Calculated properties

## rhombohedral K2NaYCl6 (#148)
WC results
calculated E_gap: 5.36 eV